{"compound": "Al4Sb2AsP", "space_group": "P-42m", "method": "DFT (LDA)", "remark": "doubtful: it includes the strain energy of another functional's geometry", "alloy formation enthalpy from the P-43m parent compounds Al4Sb3P and Al4As3P [meV/atom]": 19.39}